[PBEsol on HSE06 geometries] zinc blende Si₀.₅Ge₀.₅ in No. 216, Vac_Ge center, an ordered alloy, charge -1, spin 1/2, about Cs symmetry (remark: a lower, rearranged state exists; the state is in doubt; the ground state is unsure): integrated spin density summed over all Ge sites = 0.34 electrons, integrated spin density summed over all Si sites = 0.66 electrons
[r2SCAN on HSE06 geometries] alpha-quartz GeO2 in P3121, vacancy of O next to interstitial H, charge 0, spin 1/2, about C1 symmetry (remark: this charge is never the stable one): integrated spin density summed over all Ge sites = 0.60 electrons, integrated spin density summed over all H sites = 0.00 electrons, integrated spin density summed over all O sites = 0.40 electrons
[r2SCAN on HSE06 geometries] diamond cubic silicon, Ge_Si-Zn_Si complex, charge +1, spin 3/2, about C3v symmetry (remark: the ground state is unsure; probably depends on the cell's size; sensitive to the k-mesh): integrated spin density summed over all Ge sites = 0.22 electrons, integrated spin density summed over all Si sites = 2.50 electrons, integrated spin density summed over all Zn sites = 0.29 electrons
[DD-PBE0 on HSE06 geometries] alpha-quartz silicon dioxide in No. 154, Ge_Si center, charge -1, spin 1/2, about C1 symmetry (remark: a lower, rearranged state exists): integrated spin density summed over all Ge sites = 0.47 electrons, integrated spin density summed over all O sites = 0.52 electrons, integrated spin density summed over all Si sites = 0.01 electrons
[HSE06 hybrid DFT] β-silicon nitride in No. 176, Ge_Si-Vac_N complex, charge 0, spin 1/2, on the N site with 3 Si at a mean 1.73 Å, about Cs symmetry: integrated spin density summed over all Ge sites = 0.09 electrons, integrated spin density summed over all N sites = 0.31 electrons, integrated spin density summed over all Si sites = 0.60 electrons